Computed values

Calculations on the (110) surface of rock-salt BaTe (space group Fm-3m) (17.5 Å film) with DFT (PBE) yield a surface energy γ of 0.5 J/m^2.
Calculations on a (11-20)-oriented GaBNSb surface (space group R3m) (t_film = 3.5 Å) with PET-OMat-S (machine-learned potential) yield a surface energy γ of 0.2 J/m^2.
With AM05, we obtain for a (100)-oriented surface of PtPdGe₂ (platinum palladium germanide) (space group Pmn2₁) (t_film = 7.3 Å) (remark: doubtful: it includes the strain energy of another functional's geometry) a surface energy γ of 1.4 J/m^2.
With SCAN, we obtain for the (001) surface of KF (space group Fm-3m) (10.6 Å film) (remark: doubtful: it includes the strain energy of another functional's geometry) a surface energy γ of 0.2 J/m^2.
Calculations on a (11-20)-oriented surface of GaAl₃As₄ (gallium aluminum arsenide) (space group P-3m1) (t_film = 9.3 Å) with DFT (PBEsol) yield a surface energy γ of 0.7 J/m^2.
With PW91, we obtain for a (11-20)-oriented Ga₂InPAs₂ surface (space group P3m1) (t_film = 4.0 Å) (remark: doubtful: it includes the strain energy of another functional's geometry) a surface energy γ of 0.4 J/m^2.
With PET-OMat-S (machine-learned potential), we obtain for a (100)-oriented Sn₂SeTe surface (space group C2/m) (t_film = 14.2 Å) a surface energy γ of 0.2 J/m^2.
With DFT (PBE), we obtain for a (100)-oriented surface of FePdSi₂ (iron palladium silicide) (space group P2₁) (t_film = 13.9 Å) (remark: doubtful) a surface energy γ of 1.1 J/m^2.
With RPBE, we obtain for a (001)-oriented Al₄SiO₈ surface (space group C2/m) (t_film = 14.8 Å) (remark: doubtful: it includes the strain energy of another functional's geometry) a surface energy γ of 1.4 J/m^2.
With WC, we obtain for a (111)-oriented surface of Cu-Ni compound Cu₃Ni (space group Pm-3m) (t_film = 6.1 Å) (remark: doubtful: it includes the strain energy of another functional's geometry) a surface energy γ of 1.8 J/m^2.
Calculations on a (110)-oriented surface of Ta-Co-Ag compound TaCo₂Ag (space group Fm-3m) (t_film = 6.4 Å) with PET-OMat-S (machine-learned potential) yield a surface energy γ of 1.9 J/m^2.
Calculations on a (0001)-oriented hexagonal close-packed Ru surface (t_film = 10.6 Å) with DFT (PBEsol) yield a surface energy γ of 3.0 J/m^2.
With r2SCAN meta-GGA, we obtain for a (110)-oriented cubic BAs surface (space group F-43m) (t_film = 5.1 Å) a surface energy γ of 1.6 J/m^2.
Calculations on a (010)-oriented surface of mohite (SnCu₂S₃) (t_film = 11.4 Å) with DFT (PBEsol) yield a surface energy γ of 0.5 J/m^2.
Calculations on a (001)-oriented surface of MgTiO₃ (magnesium titanium oxide) (space group C2/m) (t_film = 19.1 Å) with r2SCAN meta-GGA yield a surface energy γ of 0.7 J/m^2.
With r2SCAN meta-GGA, we obtain for a (110)-oriented surface of Mg₃ZnO₄ (magnesium zinc oxide) (space group P4/mmm) (t_film = 10.6 Å) (remark: doubtful: it includes the strain energy of another functional's geometry) a surface energy γ of 1.0 J/m^2.
Measurements on Ag (Fm-3m) find a mean surface energy of 1.1 J/m². Calculations on a (001)-oriented face-centered cubic Ag surface (t_film = 10.1 Å) with DFT (PBE) yield a surface energy γ of 0.8 J/m^2.
In the lab, Al2O3 (phase not stated) shows a mean surface energy of 0.9 J/m². With r2SCAN+rVV10, we obtain for a (100)-oriented theta-Al₂O₃ surface (t_film = 17.4 Å) (remark: doubtful: it includes the strain energy of another functional's geometry) a surface energy γ of 1.1 J/m^2.
With DFT (PBEsol), we obtain for a (001)-oriented rock-salt AgCl surface (space group Fm-3m) (t_film = 8.2 Å) a surface energy γ of 0.2 J/m^2.
Calculations on a (100)-oriented surface of CaCoNiP₂ (calcium cobalt nickel phosphide) (space group I-4m2) (t_film = 7.7 Å) with PW91 (remark: doubtful: it includes the strain energy of another functional's geometry) yield a surface energy γ of 1.2 J/m^2.
Calculations on a (11-20)-oriented wurtzite CdS surface (t_film = 6.3 Å) with revPBE (remark: doubtful: it includes the strain energy of another functional's geometry) yield a surface energy γ of 0.3 J/m^2.
With PET-OMAD-S (machine-learned potential), we obtain for a (0001)-oriented surface of Zn-Ga-Al compound ZnGaAl (space group R-3m) (t_film = 20.6 Å) a surface energy γ of 0.6 J/m^2.
With SevenNet-0 (machine-learned potential), we obtain for a (001)-oriented orthorhombic MnP surface (space group Pnma) (t_film = 8.8 Å) a surface energy γ of 1.6 J/m^2.
Calculations on the (100) surface of In2Al3As5 (space group I-4m2) (6.2 Å film) with SevenNet-l3i5 (machine-learned potential) yield a surface energy γ of 0.6 J/m^2.
With PET-OMat-S (machine-learned potential), we obtain for the (110) surface of NbAs (space group I41md) (6.1 Å film) a surface energy γ of 1.8 J/m^2.
With DFT (PBE), we obtain for a (110)-oriented surface of CaB₆ (calcium boride) (space group Pm-3m) (t_film = 14.7 Å) a surface energy γ of 3.0 J/m^2.
With r2SCAN meta-GGA, we obtain for a (100)-oriented Si₅C₃Ge₂ surface (space group C2) (t_film = 3.8 Å) (remark: doubtful: it includes the strain energy of another functional's geometry) a surface energy γ of 1.7 J/m^2.
Calculations on a (010)-oriented surface of HfTiSi₂ (hafnium titanium silicide) (space group P2₁/m) (t_film = 3.7 Å) with revPBE (remark: doubtful: it includes the strain energy of another functional's geometry) yield a surface energy γ of 1.7 J/m^2.
Calculations on a (10-10)-oriented Tl₂As₂TiS₆ surface (space group P-3) (t_film = 17.2 Å) with PW91 (remark: doubtful: it includes the strain energy of another functional's geometry) yield a surface energy γ of 0.3 J/m^2.
With r2SCAN meta-GGA, we obtain for a (001)-oriented Ta₃Ge₄Si₂ surface (space group C222) (t_film = 20.0 Å) (remark: doubtful: it includes the strain energy of another functional's geometry) a surface energy γ of 1.8 J/m^2.
With SevenNet-0 (machine-learned potential), we obtain for the (110) surface of beta1-NiZn (space group P4/mmm) (5.7 Å film) a surface energy γ of 1.4 J/m^2.
With DFT (PBEsol), we obtain for a (111)-oriented surface of Th-Tl compound ThTl₃ (space group Pm-3m) (t_film = 5.5 Å) a surface energy γ of 0.9 J/m^2.